Crystal & Space group & Method & Result \\
\hline
orthorhombic CaAu₆In & Amm2, orthorhombic & DFT (r2SCAN) & mean net atomic charge of Ca from Bader analysis 1.43 e; mean net atomic charge of Au from Bader analysis -0.38 e; mean net atomic charge of In from Bader analysis 0.85 e \\
hexagonal Sc₃Ir₃Ge₂B & P-62m, hexagonal & DFT (r2SCAN) & average atomic basin volume of scandium from Bader analysis 9.8 Å^3; average atomic basin volume of iridium from Bader analysis 20.3 Å^3; average atomic basin volume of germanium from Bader analysis 18.6 Å^3; average atomic basin volume of boron from Bader analysis 8.2 Å^3 \\
cubic Y₃Al & Pm-3m, cubic & DFT (r2SCAN) & K0 49 GPa \\
monoclinic Ba₂GeSbAs & P2₁/m, monoclinic & r2SCAN+rVV10 & intensity reflection coefficient at 450 nm 36 %; intensity reflection coefficient at 550 nm 32 %; intensity reflection coefficient at 633 nm 32 %; intensity reflection coefficient at 650 nm 32 % \\
monoclinic HfZr₂Co₂Pd₂As₄ & Pm, monoclinic & hybrid DFT (HSE06) & largest unsigned sphere-projected magnetic moment among cobalt sites 1.36 μ_B; largest unsigned sphere-projected magnetic moment among zirconium sites 0.10 μ_B \\
monoclinic Ca₄GaBi & C2/c, monoclinic & DFT (r2SCAN) & cell volume per atom 33.2 Å^3/atom \\
orthorhombic Ca₇TiN₆ & Ibam, orthorhombic & DFT (r2SCAN) & Ti 3d electron count per atom (filled states) 2.4; band center ε_3d − E_VBM of occupied Ti states -1.92 eV; N 2p electron count per atom (filled states) 4.7; band center ε_2p − E_VBM of occupied N states -1.16 eV \\
monoclinic Nb₂Mn₄Ga₃C₃ & C2/c, monoclinic & DFT (r2SCAN) & Drude plasma frequency 2.30 eV; r.m.s. Fermi speed 2.74 ×10⁵ m/s; λ × ρ0 27.7 ×10⁻¹⁶ Ω m²; smallest intraband plasma frequency 1.85 eV; highest plasma frequency ωp in any direction 2.60 eV; ρλ along the most favorable axis 23.4 ×10⁻¹⁶ Ω m² \\